{"formula": "monoclinic W2AlGaSe8", "sg": "Cm", "xc": "revTPSS", "excess enthalpy over a mechanical mixture of C2/m WAlSe4 and C2/m WGaSe4 [meV per atom]": 0.593}